{"compound": "Lu2ReC2", "space_group": "Pnma", "method": "DFT (r2SCAN)", "Lu 5d PDOS at E_F (states/eV/Lu atom)": 0.38, "Lu 4f PDOS at E_F (states/eV/Lu atom)": 0.005, "Re 5d PDOS at E_F (states/eV/Re atom)": 0.37, "C 2p PDOS at E_F (states/eV/C atom)": 0.12}
{"compound": "Hf₂IrCu", "space_group": "P4/mmm", "method": "DFT (r2SCAN)", "Hf 5d PDOS at E_F (states/eV/Hf atom)": 0.90, "Ir 5d PDOS at E_F (states/eV/Ir atom)": 0.19, "Cu 3d PDOS at E_F (states/eV/Cu atom)": 0.23}
{"compound": "La₂Cd₃Sn₃", "space_group": "Pmmm", "method": "DFT (r2SCAN)", "La 5d PDOS at E_F (states/eV/La atom)": 0.75, "La 4f PDOS at E_F (states/eV/La atom)": 0.13, "Cd 4d PDOS at E_F (states/eV/Cd atom)": 0.008, "Sn 5s PDOS at E_F (states/eV/Sn atom)": 0.046, "Sn 5p PDOS at E_F (states/eV/Sn atom)": 0.34}
{"compound": "SrPtZn₂Sn", "space_group": "Imm2", "method": "DFT (r2SCAN)", "Sr 4d PDOS at E_F (states/eV/Sr atom)": 0.70, "Pt 5d PDOS at E_F (states/eV/Pt atom)": 0.27, "Zn 3d PDOS at E_F (states/eV/Zn atom)": 0.011, "Sn 5s PDOS at E_F (states/eV/Sn atom)": 0.040, "Sn 5p PDOS at E_F (states/eV/Sn atom)": 0.58}
{"compound": "Y3RhPd", "space_group": "P-1", "method": "DFT (r2SCAN)", "Y 4d PDOS at E_F (states/eV/Y atom)": 0.84, "Rh 4d PDOS at E_F (states/eV/Rh atom)": 0.22, "Pd 4d PDOS at E_F (states/eV/Pd atom)": 0.11}
{"compound": "Y₂CoPt₄Ge₃", "space_group": "P4̄m2", "method": "DFT (r2SCAN)", "Y 4d PDOS at E_F (states/eV/Y atom)": 0.61, "Co 3d PDOS at E_F (states/eV/Co atom)": 0.56, "Pt 5d PDOS at E_F (states/eV/Pt atom)": 0.44, "Ge 4s PDOS at E_F (states/eV/Ge atom)": 0.030, "Ge 4p PDOS at E_F (states/eV/Ge atom)": 0.35}
{"compound": "Hf₆Rh₇Al₁₆", "space_group": "Fm3̄m", "method": "DFT (r2SCAN)", "Hf 5d PDOS at E_F (states/eV/Hf atom)": 1.23, "Rh 4d PDOS at E_F (states/eV/Rh atom)": 0.39, "Al 3p PDOS at E_F (states/eV/Al atom)": 0.28}
{"compound": "CaLa₂SnN", "space_group": "P4/mmm", "method": "r2SCAN+rVV10", "Ca 3d PDOS at E_F (states/eV/Ca atom)": 0.28, "La 5d PDOS at E_F (states/eV/La atom)": 0.75, "La 4f PDOS at E_F (states/eV/La atom)": 0.077, "Sn 5s PDOS at E_F (states/eV/Sn atom)": 0.008, "Sn 5p PDOS at E_F (states/eV/Sn atom)": 0.11, "N 2p PDOS at E_F (states/eV/N atom)": 0.030}
{"compound": "CaBiRhO₆", "space_group": "P3̄1c", "method": "DFT (r2SCAN)", "Ca 3d PDOS at E_F (states/eV/Ca atom)": 0.029, "Bi 6s PDOS at E_F (states/eV/Bi atom)": 0.032, "Bi 6p PDOS at E_F (states/eV/Bi atom)": 0.030, "Rh 4d PDOS at E_F (states/eV/Rh atom)": 0.89, "O 2p PDOS at E_F (states/eV/O atom)": 0.17}
{"compound": "EuNiH3", "space_group": "Pm-3m", "method": "DFT (r2SCAN)", "Eu 5d PDOS at E_F (states/eV/Eu atom)": 0.21, "Eu 4f PDOS at E_F (states/eV/Eu atom)": 1.44, "Ni 3d PDOS at E_F (states/eV/Ni atom)": 0.37, "H 1s PDOS at E_F (states/eV/H atom)": 0.033}
{"compound": "PdAu₅Zn₈", "space_group": "I4̄", "method": "DFT (r2SCAN)", "Pd 4d PDOS at E_F (states/eV/Pd atom)": 0.15, "Au 5d PDOS at E_F (states/eV/Au atom)": 0.056, "Zn 3d PDOS at E_F (states/eV/Zn atom)": 0.008}
{"compound": "Sc₇InS₅", "space_group": "Cmcm", "method": "DFT (r2SCAN)", "Sc 3d PDOS at E_F (states/eV/Sc atom)": 0.97, "In 5s PDOS at E_F (states/eV/In atom)": 0.017, "In 5p PDOS at E_F (states/eV/In atom)": 0.21, "S 3p PDOS at E_F (states/eV/S atom)": 0.058}
{"compound": "Sc₄InSbO", "space_group": "Cmcm", "method": "DFT (r2SCAN)", "Sc 3d PDOS at E_F (states/eV/Sc atom)": 0.78, "In 5s PDOS at E_F (states/eV/In atom)": 0.010, "In 5p PDOS at E_F (states/eV/In atom)": 0.27, "Sb 5s PDOS at E_F (states/eV/Sb atom)": 0.007, "Sb 5p PDOS at E_F (states/eV/Sb atom)": 0.10, "O 2p PDOS at E_F (states/eV/O atom)": 0.041}
{"compound": "Y₃Au₂Al₇", "space_group": "Cmmm", "method": "DFT (r2SCAN)", "Y 4d PDOS at E_F (states/eV/Y atom)": 0.87, "Au 5d PDOS at E_F (states/eV/Au atom)": 0.11, "Al 3p PDOS at E_F (states/eV/Al atom)": 0.27}
{"compound": "MgTi₃", "space_group": "P6̄m2", "method": "DFT (r2SCAN)", "Ti 3d PDOS at E_F (states/eV/Ti atom)": 0.91}
{"compound": "Y4Au9Al13", "space_group": "P-6m2", "method": "DFT (r2SCAN)", "Y 4d PDOS at E_F (states/eV/Y atom)": 0.70, "Au 5d PDOS at E_F (states/eV/Au atom)": 0.078, "Al 3p PDOS at E_F (states/eV/Al atom)": 0.29}